Calculated properties

ScTiCu4In2 (P4/mmm) (P4/mmm order with 33% unlike pairs) was studied in optPBE-vdW (remark: doubtful: it includes the strain energy of another functional's geometry), where its relative energy vs. the P4/mmm ordering with 100% heteroatomic pairs equals 134.8 meV/atom. MgRh4ZnGa2 (P4/mmm) (P4/mmm order with 67% unlike pairs) was studied in PET-OMat-S (machine-learned potential), where its relative energy vs. the P4/mmm ordering with 100% heteroatomic pairs equals 14.57 meV/atom.